## Ti3CrN4 (space group Pm-3m)
DFT (PBEsol) results
density of states within about 0.4 eV of the Fermi level: 0.411 states/eV per atom
spin polarisation near the Fermi level: 0.71 %
largest spin moment on one atom: 2.169 μB

## rutile VO2, Va_V^0 center, calculated in a cell of 24 atoms
RPBE+U results
remark: doubtful
density of states within about 0.4 eV of the Fermi level: 0.359 states/eV per atom

## ThCr2Si2-type BaRh2As2, Cs_Ba center, on 1 of 5 sublattice sites
r2SCAN meta-GGA results
density of states within about 0.4 eV of the Fermi level: 0.633 states/eV per atom

## La2MnSb4 (space group P-4m2), V_Sb^0 center (site 2 of 3), calculated in a cell of 28 atoms
DFT (PBEsol) results
density of states within about 0.4 eV of the Fermi level: 0.512 states/eV per atom
net spin moment of the cell: 0.004 μB
largest spin moment on one atom: 3.304 μB

## Sn6C5Ge (space group P3m1), Al_Sn center (site 2 of 6), on 1 of 18 sublattice sites
r2SCAN meta-GGA results
density of states within about 0.4 eV of the Fermi level: 0.071 states/eV per atom

## Ga4C (space group R-3m), V_C^0 center (4-fold site), calculated in a cell of 30 atoms
DFT (PBEsol) results
density of states within about 0.4 eV of the Fermi level: 0.267 states/eV per atom

## GeSSe (space group P-3m1), V_S^0 center, calculated in a cell of 54 atoms
r2SCAN+D3(BJ) results
density of states within about 0.4 eV of the Fermi level: 0.204 states/eV per atom

## BaPtSb (space group P-6m2)
DFT (PBEsol) results
remark: doubtful
density of states within about 0.4 eV of the Fermi level: 0.571 states/eV per atom

## Ga2CO (space group P3m1), V_C^0 center, calculated in a cell of 36 atoms
DFT (PBEsol) results
density of states within about 0.4 eV of the Fermi level: 0.060 states/eV per atom

## TiCrN2 (space group P4/mmm), Fe_Cr center, on 1 of 8 sublattice sites
r2SCAN meta-GGA results
density of states within about 0.4 eV of the Fermi level: 0.293 states/eV per atom
spin polarisation near the Fermi level: -29.52 %
net spin moment of the cell: 21.26 μB
largest spin moment on one atom: 3.285 μB

## LuCu4Al8 (space group Immm), Al_Cu^0 center, calculated in a cell of 26 atoms
r2SCAN meta-GGA results
density of states within about 0.4 eV of the Fermi level: 0.313 states/eV per atom

## Ga2GeSe (space group R3m), Sn_Ga center (next to 3 Ge and 1 Se), on 1 of 32 sublattice sites
PBEsol+D3(BJ) results
density of states within about 0.4 eV of the Fermi level: 0.165 states/eV per atom

## C16 Zr2Fe, Fe_Zr^0 center, calculated in a cell of 24 atoms
r2SCAN+rVV10 results
density of states within about 0.4 eV of the Fermi level: 1.004 states/eV per atom
spin polarisation near the Fermi level: -6.37 %
net spin moment of the cell: 4.676 μB
largest spin moment on one atom: 2.832 μB

## In2AlNSb2 (space group P3m1), V_In^0 center (4-fold site), calculated in a cell of 24 atoms
DFT-LDA results
density of states within about 0.4 eV of the Fermi level: 0.310 states/eV per atom

## Zr2AlAsTe2 (space group P-4m2)
DFT (PBE) results
density of states within about 0.4 eV of the Fermi level: 0.216 states/eV per atom

## Ti3NbCo8 (space group P-4m2)
DFT (PBEsol) results
density of states within about 0.4 eV of the Fermi level: 1.419 states/eV per atom